Simulation summary

compound; space group; functional; remark; result
perovskite gadolinium orthogallate; -; Boltzmann equation in r2SCAN; without scattering by spins; "max-to-min anisotropy ratio of the phonon thermal conductivity at room temperature from r²SCAN BTE calculations 1.21; lowest directional κL at room temperature (r2SCAN, phonon BTE) 6.00 W/(m·K); isotropic average of the lattice thermal conductivity at room temperature at the r2SCAN level 6.83 W/(m·K)"
CaGd2O4; Fd-3m, No. 227; Boltzmann equation in r2SCAN; without scattering by spins; "max-to-min anisotropy ratio of the phonon thermal conductivity at room temperature from r²SCAN BTE calculations 1.00; lowest directional κL at room temperature (r2SCAN, phonon BTE) 12.12 W/(m·K); isotropic average of the lattice thermal conductivity at room temperature at the r2SCAN level 12.12 W/(m·K)"
Gd3SbO7; Cmcm, No. 63; Boltzmann equation in r2SCAN; without scattering by spins; "max-to-min anisotropy ratio of the phonon thermal conductivity at room temperature from r²SCAN BTE calculations 1.47; r2SCAN phonon thermal conductivity κph in the direction of poorest heat conduction at room temperature 1.54 W/(m·K); κl,avg (300 K, phonon BTE, r2SCAN) 1.83 W/(m·K)"
double perovskite Ca2MgIrO6; -; Boltzmann equation in r2SCAN; without scattering by spins; "max-to-min anisotropy ratio of the phonon thermal conductivity at room temperature from r²SCAN BTE calculations 1.12; lowest directional κL at room temperature (r2SCAN, phonon BTE) 5.32 W/(m·K); κl,avg (300 K, phonon BTE, r2SCAN) 5.53 W/(m·K); r²SCAN κl,avg at room temperature and grain size d = 50 nm 3.2 W/(m·K)"
AgIn2SbTe2; I-4m2, No. 119; Boltzmann equation in r2SCAN+rVV10; -; "max-to-min anisotropy ratio of the phonon thermal conductivity at room temperature from r²SCAN BTE calculations 1.61; lowest directional κL at room temperature (r2SCAN, phonon BTE) 1.55 W/(m·K); mean relative phonon linewidth at room temperature (dispersion-corrected r2SCAN) 3.6 %; κl,avg (300 K, phonon BTE, r2SCAN) 2.19 W/(m·K)"
ordered CdTe0.5Se0.5; R3m, No. 160; Boltzmann equation in r2SCAN+rVV10; -; "max-to-min anisotropy ratio of the phonon thermal conductivity at room temperature from r²SCAN BTE calculations 1.00; lowest directional κL at room temperature (r2SCAN, phonon BTE) 3.43 W/(m·K); mean relative phonon linewidth at room temperature (dispersion-corrected r2SCAN) 3.2 %; κl,avg (300 K, phonon BTE, r2SCAN) 3.44 W/(m·K)"
MnGa2S4; I-4; Boltzmann equation in r2SCAN; without scattering by spins; "max-to-min anisotropy ratio of the phonon thermal conductivity at room temperature from r²SCAN BTE calculations 1.45; lowest directional κL at room temperature (r2SCAN, phonon BTE) 10.07 W/(m·K); isotropic average of the lattice thermal conductivity at room temperature at the r2SCAN level 11.58 W/(m·K)"
Mn4RhS8; C2/m; Boltzmann equation in r2SCAN; without scattering by electrons or spins; "max-to-min anisotropy ratio of the phonon thermal conductivity at room temperature from r²SCAN BTE calculations 1.56; lowest directional κL at room temperature (r2SCAN, phonon BTE) 4.23 W/(m·K); isotropic average of the lattice thermal conductivity at room temperature at the r2SCAN level 5.42 W/(m·K)"
AgMn4Se8; F-43m, No. 216; Boltzmann equation in r2SCAN; "without scattering by electrons or spins; metallic, and in good metals electrons carry most of the heat; the lattice part leaves out scattering by electrons, so may be too high"; "max-to-min anisotropy ratio of the phonon thermal conductivity at room temperature from r²SCAN BTE calculations 1.00; lowest directional κL at room temperature (r2SCAN, phonon BTE) 2.77 W/(m·K); κl,avg (300 K, phonon BTE, r2SCAN) 2.77 W/(m·K)"
Mo3Te3Br; R-3; Boltzmann equation in r2SCAN+rVV10; "without scattering by electrons; metallic, and in good metals electrons carry most of the heat; the lattice part leaves out scattering by electrons, so may be too high"; "max-to-min anisotropy ratio of the phonon thermal conductivity at room temperature from r²SCAN BTE calculations 1.10; lowest directional κL at room temperature (r2SCAN, phonon BTE) 4.81 W/(m·K); κl,avg (300 K, phonon BTE, r2SCAN) 5.12 W/(m·K); orientationally averaged lattice contribution to the thermal conductivity for a crystallite size of 20 nm at room temperature (vdW-corrected r2SCAN) 1.05 W/(m·K)"
LiSnP; R-3m, No. 166; Boltzmann equation in r2SCAN; "without scattering by electrons; metallic, and in good metals electrons carry most of the heat; the lattice part leaves out scattering by electrons, so may be too high"; "max-to-min anisotropy ratio of the phonon thermal conductivity at room temperature from r²SCAN BTE calculations 1.45; smallest principal value of the lattice thermal conductivity tensor at room temperature from r²SCAN with van der Waals interactions 2.59 W/(m·K); κl,avg (300 K, phonon BTE, r2SCAN) 3.36 W/(m·K)"
In2SnSe; I-42d, No. 122; Boltzmann equation in r2SCAN; without scattering by electrons; "max-to-min anisotropy ratio of the phonon thermal conductivity at room temperature from r²SCAN BTE calculations 1.06; lowest directional κL at room temperature (r2SCAN, phonon BTE) 3.82 W/(m·K); κl,avg (300 K, phonon BTE, r2SCAN) 3.97 W/(m·K)"
stannite Cu2ZnSiTe4; -; Boltzmann equation in r2SCAN+rVV10; -; "max-to-min anisotropy ratio of the phonon thermal conductivity at room temperature from r²SCAN BTE calculations 1.24; lowest directional κL at room temperature (r2SCAN, phonon BTE) 8.02 W/(m·K); mean relative phonon linewidth at room temperature (dispersion-corrected r2SCAN) 1.1 %; κl,avg (300 K, phonon BTE, r2SCAN) 9.29 W/(m·K)"
Ba2W2N5; C2/m, No. 12; Boltzmann equation in r2SCAN; without scattering by spins; "max-to-min anisotropy ratio of the phonon thermal conductivity at room temperature from r²SCAN BTE calculations 1.41; lowest directional κL at room temperature (r2SCAN, phonon BTE) 1.98 W/(m·K); isotropic average of the lattice thermal conductivity at room temperature at the r2SCAN level 2.36 W/(m·K)"
LaGeH; Cmcm; Boltzmann equation in r2SCAN; "without scattering by electrons; metallic, and in good metals electrons carry most of the heat; the lattice part leaves out scattering by electrons, so may be too high"; "max-to-min anisotropy ratio of the phonon thermal conductivity at room temperature from r²SCAN BTE calculations 2.27; lowest directional κL at room temperature (r2SCAN, phonon BTE) 6.97 W/(m·K); isotropic average of the lattice thermal conductivity at room temperature at the r2SCAN level 11.55 W/(m·K)"
MgZn2Te3; Cc, No. 9; Boltzmann equation in r2SCAN; -; "max-to-min anisotropy ratio of the phonon thermal conductivity at room temperature from r²SCAN BTE calculations 1.10; lowest directional κL at room temperature (r2SCAN, phonon BTE) 11.49 W/(m·K); average frequency-normalised phonon broadening at room temperature at the r2SCAN level 1.0 %; κl,avg (300 K, phonon BTE, r2SCAN) 11.92 W/(m·K)"